## thermal ALD of Rh on Rh(100) from Rh(acac)(CO)2, then O2, then H2, doses: 10 Pa for 2 s then 100 Pa for 10 s then 100 Pa for 10 s, with 5 s purges, acac: acetylacetonate
a mean-field microkinetic model on r2SCAN+rVV10//rev-vdW-DF2 (worse than guessing on published processes) results
remark: this model missed its lab check; the model has no sink for the precursor's carbon, so any that stays limits growth; saturation is unsure, as dense layers rebuild the surface; self-limited growth
net Rh growth per cycle at 100 °C: 2.0 atoms/nm²
net Rh growth per cycle at 200 °C: 3.3 atoms/nm²
net Rh growth per cycle at 300 °C: 4.0 atoms/nm²
net Rh growth per cycle at 400 °C: 4.0 atoms/nm²

## YAG (Y3Al5O12) (Ia-3d), Re on Al's site, on the 16a site with 6 O neighbours at a mean 1.92 Å
HSE06 results
spectral width of the emission at T = 300 K (e⁻ capture, initial q = +2): 0.74 eV

## interstitial H in amorphous In2O3 (in cells of 150 atoms), structure 3, 150 atoms per cell, EF = EC, μ = ½E(H2)
DD-PBE0 results
remark: a learned potential made the glass; not checked against measurements
min. E_f over sites (charge state +1): -1.41 eV
minimum formation energy across sites in the -1 charge state, excluding non-hydride configurations at -1: 1.23 eV
energy of formation at the most favourable site as a hydroxyl group with two neighbouring trapped electrons (charge -1): 1.11 eV

## amorphous indium gallium zinc oxide with an atomic ratio of In:Ga:Zn = 2:3:1, O atom (neighbours Ga at 1.83 Å (which has 4 O), Ga at 1.84 Å (4 O), Zn at 2.35 Å (5 O), In at 2.37 Å (6 O)), non-defective cell, melt-quench realization 1, spectrum broadened by 1 eV, photon energies calibrated using the experimental ZnO peak
r2SCAN with half a core hole results
remark: not checked against measurements; a learned potential made the glass
O K-edge absorption cross section at the 1st of 4 peaks: 1.05 Mb
σ_peak (O K-edge, 2nd of 4 peaks): 1.29 Mb
absolute height of the 3rd of 4 oxygen K-edge absorption peaks: 0.97 Mb
oxygen K-edge X-ray absorption cross section at peak 4 of 4: 0.35 Mb

## ZrO2 in non-crystalline form, reaction Zr-O + HBr → Zr-Br + H-O of one molecule with one Zr-O bond, after reaction at a single typical 2.18 Å bond, target Zr originally 7-fold coordinated by O, leaving O 3-fold by Zr at 102° and 103° to the bond
r2SCAN+rVV10 results
remark: a learned potential made the glass; other bonds change too; the attacked bond doesn't fully break
internuclear distance r between the attacked zirconium and the leaving oxygen: 2.34 Å
Zr···Br separation of the attacked centre and the guest molecule's Br: 2.97 Å
interatomic distance between the reacting molecule's Br and the migrating H: 4.24 Å
distance d(O–H) between the leaving and transferred atoms: 0.97 Å

## amorphous ternary oxide containing gallium and zinc in a mole ratio of 1 to 1, O atom (neighbours Ga at 1.84 Å (which has 4 O), Ga at 1.90 Å (4 O), Ga at 1.91 Å (4 O); 2.87 Å from the defect) at an O vacancy holding one H (charge +1; as H on metal; the missing O was bonded to 1 Ga and 2 Zn; nearest metals Zn at 1.6 Å, Zn at 1.9 Å, Ga at 2.8 Å, Ga at 3.2 Å and Ga at 3.4 Å)
HSE06 ΔSCF on r2SCAN geometries results
remark: not checked against measurements; a learned potential made the glass; includes a lasting rearrangement of the glass; without the cell's charged background, about 0.2 eV higher per unit of positive charge
oxygen 1s core-level binding energy minus its mean value in the film without defects: 0.65 eV

## bare rutile TiO2(110), ordered monolayer of the phosphonic acid C2H7O3P (R-PO(OH)2 → RPO3H* + H*, R = ethyl, H* on a surface anion), 5.23 molecules per nm², 2 per cell
BEEF-vdW on rev-vdW-DF2 geometries results
remark: not checked against measurements; sensitive to the slab's thickness; not every molecule is bonded to the surface; a proton has passed between the heads, so the equation gives their average form
average reaction energy per adsorbate (uncoated surface and gas as reference, negative = favourable): -1.33 eV

## antipolar orthorhombic (Pbca) HfO2 with Sc on 3.12% of the cation sites and H on 1.56% of the anion sites, stress-free, one quasi-random Hf31ScO63H cell
HSE06 on r2SCAN+rVV10 geometries results
remark: not checked against measurements
highest occupied state relative to that of the ferroelectric Pca2_1 phase (anion alignment): -0.08 eV
conduction band minimum relative to that of the polar Pca21 phase (aligned at the anions): -0.15 eV

## bilayer of WSiGeN4 (N-Si-N-W-N-Ge-N from the bottom) on MoSi2N4 in AbBcBbA CbBaBbC stacking, bottom-up stacking notation, uppercase anions, strained into a commensurate 1×1 cell
LDA results
remark: not checked against measurements
VBM relative to the vacuum level above: -5.822 eV
conduction band minimum relative to the top vacuum level: -4.472 eV

## AlN(10-10) (clean surface), reaction AsH3(g) → AsH2* + H* (dissociative adsorption; AsH2 goes to the Al atom and H to the N atom) at two bonded surface atoms (bare Al and bare N), computational cell spanning 1.23 nm^2
r2SCAN+rVV10 results
final length of the As-Al bond formed in the reaction: 2.47 Å
final length of the H-N bond formed in the reaction: 1.02 Å

## RhAl (Pm-3m), Si migration by the vacancy mechanism, starting from Si on Rh's site and a vacancy of Rh, whose lowest pair has Si moved to Al's site
PBEsol on r2SCAN geometries results
remark: not checked against measurements; the host rearranges differently round the pair and the lone vacancy
impurity–vacancy binding energy (positive if attractive): 0.13 eV

## amorphous In-Ga-Zn oxide (In:Ga:Zn = 10:1:1), In atom (bonded to 6 O; 3.67 Å from the defect) at an O vacancy (charge +2; the missing O was bonded to 4 In; nearest metals In at 2.0 Å, In at 2.2 Å, In at 2.3 Å, In at 2.3 Å and Ga at 3.4 Å)
LAK on r2SCAN geometries results
remark: such values missed their lab check, which had only other elements; a learned potential made the glass
¹¹⁵In quadrupolar coupling constant C_Q: 149 MHz